DFT-HSE06 gives ordered AgGa₀.₁₂₅Al₀.₈₇₅O₂ in P3̄m1 a net magnetization of 0.00 μ_B/atom.

DFT-r2SCAN gives a SrMg₅Al₂(121) slab in Immm a vacuum work function of 3.72 eV.

DFT (LDA) gives an AlB2-type zirconium diboride(101̄1) slab a γ_surf of 3.34 J/m2.

DFT-r2SCAN predicts that a NaBi₃O₄Br₂(110) slab in Amm2 has a γ_surf of 0.66 J/m2.

band alignment in G0W0 (on r²SCAN's bands) gives a double perovskite Ba₂HoSbO₆(100) slab (remark: 4f levels left out) an IP (G0W0, most stable surface) of 6.34 eV and an E_vac − E_CBM (G0W0, most stable face) of -0.04 eV.

r²SCAN+U gives ZnFeCrO₄ in Imma a bulk modulus B_0 of 191 GPa.

r²SCANh gives BiMg4Ga7Sn4N16 in I-4 a computed band gap E_g of 0.53 eV.

DFT-r2SCAN gives Ba₂MgSn₆ in P3̄m1 a net magnetization of 0.00 μ_B/atom.

DFT-HSE06 gives SrLa₉Sn₂O₁₈ in P3̄ a volume of 17.4 Å³/atom.

DFT-HSE06 predicts that MgHg₂Te₃ in Cc has a net magnetization of 0.00 μ_B/atom.

the study of a defect (r²SCAN+rVV10, against HSE06's band edges) predicts that a substitutional zinc impurity at the aluminum site in Al₂GeTe in I4̄2d has a defect formation enthalpy at mid-gap E_F under the growth conditions most favourable to the defect of 0.46 eV.

DFT-r2SCAN predicts that ScCoSi in Pnma has a maximum local moment m_max of 0.59 μ_B, a μ_0M_s of 0.00 T, an absolute spin polarisation at the Fermi level of 0.00 % and a ferromagnetic stabilization energy relative to the lowest competing magnetic order of -6 meV per magnetic atom.

DFT-r2SCAN gives orthorhombic CaGe₂O₅ a formation energy from the elements of -2.29 eV per atom.

DFT-PBEsol predicts that YScO₂ in R3̄m has a density of 4.21 g/cc, an E_hull (compound itself excluded from the hull) of 67 meV per atom and a density of states at the Fermi level of 0.16 per eV per atom.

DFT-r2SCAN predicts that orthorhombic zinc silicon nitride in Pna2₁ (no spin) has a volume of 10.3 Å³/atom.

When Cu4Sn7S16 (trigonal, R-3m) is measured, the density is 4.697 g/cm³ (single crystal, calculated from X-ray cell). r²SCAN+rVV10 gives Cu4Sn7S16 in R3m a density of 4.73 g/cc, an E_hull (compound itself excluded from the hull) of 7 meV per atom, a cohesive energy of 3.82 eV per atom and a density of states at the Fermi level of 0.07 per eV per atom.

r²SCAN+U gives the (10-12) surface of TbCrTeO6 in P-31c a γ_surf of 1.33 J/m2.

r²SCAN+rVV10 gives Ag₃Sb₄Te₈ in C2/m a minimum anti-site pair energy of -0.46 eV.

DFT-r2SCAN predicts that SrHfSb₂ in R3̄m has a formation energy from the elements of -0.93 eV per atom.

r²SCAN+rVV10 gives Bi₁₁In₂₀OsSe₄₈ in P1 a formation energy from the elements of -0.47 eV per atom.

r²SCAN+rVV10 gives AgTe₂ in Pa3̄ an elongation ratio of the Wulff shape of 1, a flatness of the equilibrium crystal habit of 1, a weighted surface energy of the Wulff shape of 0.358 J/m2 and a ΔE_f (5 nm particle) of 0.059 eV per atom.

DFT-HSE06 gives CdBe₄Te₅ in I4̄m2 a computed band gap E_g of 2.52 eV.

DFT-r2SCAN gives La₅Ga₃O in P4/ncc (no spin) a computed band gap E_g of 0.00 eV.

DFT-r2SCAN predicts that B2 ScCo has a formation energy from the elements of -0.30 eV per atom.